With HSE06, we obtain for a (100) slab of Ca₂Pd₂Cu (about 7 Å thick (on the ordered crystal's own axes), with Sr for the outermost Ca) a vacuum work function of 2.8 eV.